[DFT (r2SCAN)] MgNiGa [I4mm]: ΘD (elastic) = 391.9 K
[DFT (PBEsol)] K₃AgO₂ [Ibam]: ΘD (elastic) = 201.4 K
[GAM] MgZnGa [F4̄3m]: ΘD (elastic) = 235.4 K
[PET-MAD-S 1.6 (machine-learned potential)] LaYTl₂Te₄ [P2/m]: ΘD (elastic) = 162.4 K
[DFT (PBEsol)] Ba₄H₄ICl₃ [I4mm]: ΘD (elastic) = 211.7 K
[DFT (PBEsol)] TlGeI₃ [R3̄]: ΘD (elastic) = 88.42 K
[DFT (PBEsol)] KNa2AuS2 [Pnnm]: ΘD (elastic) = 151.5 K
[DFT (PBEsol)] Lu₂TeH₄ [R3̄m]: ΘD (elastic) = 375.8 K
[HISS+SOC] AgCu₂VSe₄ [P4̄2m]: ΘD (elastic) = 194.9 K
[MACE-MPA-0 (machine-learned potential)] Ta₄GeP₃ [C2]: ΘD (elastic) = 404.0 K
[DFT (PBEsol)] NaAg₂AlCl₆ [R3]: ΘD (elastic) = 197.8 K
[DFT (PBEsol)] La₄CSeS₂ [P2/m]: ΘD (elastic) = 317.3 K
[DFT (r2SCAN)] gallium orthophosphate [C222₁]: ΘD (elastic) = 368.7 K
[MACE-MPA-0 (machine-learned potential)] Ta5W3N8 [C2/m]: ΘD (elastic) = 503.1 K
[DFT (r2SCAN)] theta-TaN [P-6m2]: ΘD (elastic) = 616.1 K
[DFT (PBEsol)] NbV₃Pd₈ [C2/m]: ΘD (elastic) = 397.8 K